DFT results

At the r2SCAN+rVV10 level, YLiRb₂Cl₆ (P2₁/c) shows a Rb-site Vzz of 1.62 ×10²¹ V/m², an EFG asymmetry parameter η at the Rb site of 0.48, an absolute value of the nuclear quadrupole coupling constant of rubidium of 5.22 MHz, a highest NQR transition frequency for Rb of 2.71 MHz, a Li-site Vzz of 0.007 ×10²¹ V/m² and an EFG asymmetry parameter η at the Li site of 0.20.
At the r2SCAN+rVV10 level, ScLa₄Te₅ (R3̄m) shows an absorption cross section per unit volume of a small sphere in water from 400 to 700 nm of 18 μm²/μm³ and an absorption cross section per unit volume of a small sphere in water from 700 to 1350 nm of 23 μm²/μm³.
At the r2SCAN level, Co₅Nb₃ (Cmmm) shows a reflectivity at 450 nm of 55 %, a reflectivity at 550 nm of 54 %, a reflectivity at 633 nm of 56 % and a reflectivity at 650 nm of 56 %.
According to r2SCAN, LaTeO₃Cl (Pnma) has an E_hull of 0.0 meV atom⁻¹, a cohesion energy of 4.99 eV/atom, a D_calc of 4.38 g cm⁻³ and an E_form (SOC) of -2.316 eV/atom.